r²SCAN+rVV10 gives the reaction O-Co(C5H5)* + NH3 → O-Co(NH2)* + CpH (co-reactant's ligand exchange; following O-H* + CoCp2 → O-Co(C5H5)* + CpH; the grafted Co is bonded to one O and one OH of the surface) on OH-terminated α-cristobalite SiO₂(101), 4.9 single SiOH/nm² (slab model with a 1.63 nm² lateral cell) (remark: not checked against measurements; the reference surface isn't in its lowest form) a desorption energy of the gaseous product of 1.24 eV.